First-principles data

1. the gas-phase dissociation GaH(NMe2)⁺ → GaH + NMe2⁺: ωB97M-V//ωB97X-D3(BJ) (remark: not checked against measurements; a ground state's spin is unsure; the ion is taken intact, though it has a lower isomer) E_diss at 0 K 3.82 eV
2. non-crystalline InGaZnO4 carrying 6.9 OH per nm² of surface, Hf atom (in Cl2Hf; bonded to 2 Cl, and to 2 O of the surface) of the adsorbed product of the step O-H* + O-HfCl3* → (O)2HfCl2* + HCl (earlier: HfCl4 binds at O-H and loses Cl as HCl), θ = 0.86 nm⁻²: PBEsol ΔSCF on r2SCAN+rVV10 geometries (remark: its lab check passed, but had no case like this; one small patch, and a learned potential made the glass; the surface is metastable, as it has a lower form; its calibration, in a metal, may not carry over; the product may have lower forms; less sure for a transition metal in a compound) Hf 4f7/2 core-level binding energy (CLBE, from the surface's pre-adsorption vacuum level, aligned to one measured peak) 20.53 eV
3. monoclinic ZrO2 (P21/c), La on Zr's site, charge +2, spin 3/2, about C1 symmetry, nucleus: O with 2 Zr at 2.06 to 2.24 Å, 1 O at 2.31 Å and 1 La at 2.37 Å, 6.0 Å from the atom with the most spin, mean of 2 alike: r2SCAN on HSE06 geometries (remark: a lower, rearranged state exists) e²qQ/h for ¹⁷O -7.80 MHz, Voronoi spin population of the atom 0.472 electrons
4. Si(100)-(2×1), with one Cl on each dimer atom, reaction SiH4 → SiH3* + H* (opening one of the surface's Si-Si bonds), 1.18 nm² cell: ωB97M-V//r2SCAN+rVV10 (remark: r2SCAN+rVV10 missed its lab check on barriers) activation energy from the adsorbed state 2.49 eV, ΔE‡ relative to the separated reactants 2.35 eV
5. reaction MoOF4(g) + 5/2 SiH(CH3)3(g) → Mo(s) + 2 SiF(CH3)3(g) + 1/2 SiF4(g) + CO(g) + 5/2 H2(g) + 1/2 CH4(g): ωB97M-V with measured sublimation enthalpies (remark: this method missed its lab check) heat of reaction at 298 K (ΔH) -4.07 eV
6. Cu2O(100) with 5.6 bridging OH per nm² (a model of copper's native oxide), reaction O-H* + Ru(dmpd)2 → O-Ru(dmpd)* + Hdmpd (Ru(dmpd)2 = bis(2,4-dimethylpentadienyl)ruthenium), 1.43 nm² cell, gas at 10 Pa: transition-state theory on HSE06-D3(BJ)//r2SCAN+rVV10 (remark: not checked against measurements) activation energy from the local Arrhenius slope for gaseous product desorption at 250 °C 0.75 eV, log10 of the first-order rate constant for desorption of the gaseous product in s⁻¹ at 250 °C 12.2
7. gas-phase reaction PtBr2 → PtBr + Br: PBE0-D3(BJ) (remark: spin-orbit coupling is treated only roughly) d(Pt-Br) to the leaving ligand in the reactant 2.276 Å, total Wiberg-Mayer bond order to the leaving ligand 0.97, relaxed force constant (1/compliance constant) of the scissile bond 277 N/m, Bader charge of the leaving ligand in the reactant -0.21 e, unrelaxed electronic dissociation energy 325 kJ/mol
8. midway position of the rigid shift by 1/6[11-2] across (111) in a random face-centred cubic Ag0.917Al0.083 alloy, segregation-free: DFT (r2SCAN) (remark: not checked against measurements) GSF energy 95.3 mJ/m²
9. gas-phase reaction HfCpCl3 + Si(NH2)4 → Hf(NHSi(NH2)3)Cl3 + CpH, second reactant: a molecular model of an amino group; surface modeled: silicon nitride: r2SCAN-D4//ωB97X-D3(BJ) (remark: not checked against measurements; another of the model's groups binds in the highest saddle, which may lie too low) enthalpic barrier at 298 K from infinitely separated reactants along the singlet reaction path 36.3 kJ/mol
10. wurtzite ZnO (P63mc), zinc vacancy, charge +1, spin 3/2, about C3v symmetry, nucleus: Zn with 4 O at 1.96 to 1.98 Å, 3.58 Å from the atom with the most spin, mean of 3 alike: DD-PBE0 on HSE06 geometries CQ(⁶⁷Zn) -1.80 MHz, Voronoi spin population of the atom -0.001 electrons
11. HfO2:La,Sc (P21/c monoclinic), La on 6.25% and Sc on 6.25% of cation sites, compensating vacancies on 3.12% of O sites, cell and ions relaxed to zero stress, single Hf28La2Sc2O62 SQS cell: r2SCAN+rVV10 (remark: not checked against measurements) VRH bulk modulus 147 GPa, G_VRH 84 GPa
12. gaseous W(NH2)3, name: triamidotungsten: ωB97M-V//ωB97X-D3(BJ) W(5d) character of the attached electron's orbital at the anion's equilibrium geometry 40 %, W(6s) character of the attached electron's orbital at the anion's equilibrium geometry 36 %, proportion of the additional electron's orbital in the relaxed negative ion not described by the free atoms' occupied shells 17 %, rms radius of the anion orbital holding the extra electron after geometry relaxation 2.8 Å
13. amorphous indium gallium zinc oxide with an atomic ratio of In:Ga:Zn = 2:2:1, O atom (bonded to 2 Ga and 1 Zn; 3.79 Å from the defect) at interstitial H (charge -1; as H on metal; nearest metals Zn at 1.6 Å, In at 2.0 Å, In at 3.3 Å, Ga at 3.4 Å and In at 3.6 Å): DFT (r2SCAN) (remark: such values missed their lab check; a learned potential made the glass; usually not the lowest form at this charge; includes a lasting rearrangement of the glass) C_Q (e²qQ/h) of ¹⁷O 5.26 MHz, asymmetry parameter η of the electric field gradient tensor 0.37
14. intermediate in the aqueous cleavage of the Ge-Cl bond of Ge(OH)3-Cl by H2O2 (keeping its O-O bond), 3 further explicit waters, etchant at 1 mol/L, associative path; at this point: adduct: B3LYP-D4/C-PCM d(Ge–Cl) for the bond to the leaving group 2.397 Å
15. amorphous Al2O3 sandwiched between TiN(001) electrodes with 5.2 additional O atoms/nm², Ti atom (bonded to 1 O at 1.80 Å and 5 N at 2.08 to 2.27 Å; in the electrode's outer plane) in a stack: PBEsol ΔSCF on r2SCAN geometries (remark: atoms' shifts narrowly missed their lab check; one small model of the interface; the stack has a lower, rebuilt form) Ti 2p3/2 BE (vs. EF, calibrated to one measured line) 456.26 eV, ΔBE (Ti 2p, vs. electrode-interior mean) 0.78 eV, initial-state contribution to the Ti 2p core-level shift relative to the mean line inside the electrode 0.48 eV, Ti 2p ΔBE (screening contribution, vs. electrode-interior average) 0.30 eV
16. Si substituting for Ti at the coincidence interface of C54 TiSi2(001) with bcc Ta(110), substituting on the most open Ti site, one antisite atom per 1.18 nm², matched at 6:15 surface cells, rotated by 10.7°, Ta strained by 1.6% and 0.2%, with a the shortest axis and c the longest: DFT (r2SCAN) (remark: not checked against measurements; an idealized interface, with no sites tried inside the Ta) impurity segregation energy with respect to a substitutional lattice site in bulk TiSi2 (negative if bound) -3.24 eV